PBEsol run on Ag3CuSe2 [Ibam] (remark: doubtful: it relaxed to a cell whose proportions differ from the given one's by over 8%) finished: energy relative to the R32 phase = 5.11 meV atom⁻¹